Task: estimate the DFT-r2SCAN result for monoclinic Y2Co2CIn2 [#12] (at 10 GPa).
Answer: electronic DOS in a window of about ±0.2 eV centered on the Fermi energy 0.562 states/eV per atom

Task: estimate the DFT-HSE06 result for tetragonal LaVMnP2 [#119] (remark: doubtful).
Answer: calculated bandgap energy 0.00 eV

Task: estimate the DFT-PBEsol result for orthorhombic K2Au2TiTe4 [#21].
Answer: formation energy -0.58 eV/atom

Q: What does MACE-MPA-0 (machine-learned potential) give for cubic Cs2RbIrO6 [#225] (remark: without LO-TO splitting)?
A: The highest-frequency Γ mode without LO–TO splitting is 749 cm^-1.

Task: estimate the PET-MAD-S 1.6 (machine-learned potential) result for trigonal RbLiSnF6 [#149].
Answer: bulk elastic modulus 29 GPa

Task: estimate the DFT-PBEsol result for monoclinic ScKS2O8 [#12] (on the lattice of ScAgS2O8).
Answer: strong-absorption onset (α = 10 μm⁻¹) 4.722 eV, R(589 nm) 7.392 %, refractive index at 589 nm 1.747, extinction coefficient k at 589 nm 0.000, refractive index at 193 nm 1.938 and extinction coefficient k at 193 nm 0.173
In experiments on unstrained ScKS2O8 (phase not stated), the refractive index is 1.528 (single crystal, at 589 nm, in the basal plane, crystals regarded as uniaxial positive).

Task: estimate the PET-OMAD-S (machine-learned potential) result for tetragonal ScBiTe [#129].
Answer: lowest optical phonon frequency at Γ (imaginary shown as negative) 33.46 cm^-1

Task: estimate the DFT-r2SCAN result for tetragonal cadmium silicon phosphide [#122] (-1.6% uniaxial strain along [110]).
Answer: calculated minimum vertical band gap 1.667 eV
Experimentally, unstrained CdSiP2 (chalcopyrite, I-42d) has a smallest direct gap of 2.75 eV (300 K, A, B, C transitions unresolved, electroreflectance).

Task: estimate the MACE-MPA-0 (machine-learned potential) result for tetragonal ordered ZnS0.5Se0.5 [#141].
Answer: mean atomic volume 17.9 A^3/atom

Task: estimate the DFT-HSE06 result for orthorhombic Cu2MnI4 [#42] (on the lattice of Cu2CoI4).
Answer: maximum site-projected spin moment 4.491 μ_B

Task: estimate the PET-OMAD-S (machine-learned potential) result for trigonal In2Ga2N3As [#156] (+1.6% uniaxial strain along [0001]).
Answer: mean atomic volume 16.1 A^3/atom

Task: estimate the DFT-HSE06 result for pyrite-type GeN2 [#205] (-2% uniaxial strain along [111]).
Answer: calculated minimum vertical band gap 4.758 eV, median optical transition energy 10.53 eV, strain energy per atom 7.178 meV per atom and uniaxial stress (tension positive) -13.28 GPa